With WC, we obtain for ZnSnP14 (space group Pnma) (uniaxially strained by +3% along [010]) a mean atomic volume of 20 Å^3/atom. With r²SCAN+rVV10, we obtain for Pb3Hg2S5 (space group R3m) a calculated density of 7.404 g/cm^3, an average nearest-neighbor distance of 2.648 Å, a lattice constant a of 4.161 Å, a length of lattice vector c of 53.09 Å and a mean Hg-site bond distance (CN = 4) of 2.592 Å. With HSE, we obtain for In4Ga3AlP8 (space group P-4m2) a photon energy at which the absorption coefficient reaches 10 μm⁻¹ of 2.986 eV, an optical reflectivity at a wavelength of 589 nm of 28.31 %, a 589 nm refractive index of 3.274 and an imaginary part of the refractive index at 193 nm of 2.786. With EAM (force field), we obtain for MoCo2Pt (space group I4/mmm) (at 2.5 gigapascals) (remark: doubtful) a mean atomic volume of 13 Å^3/atom.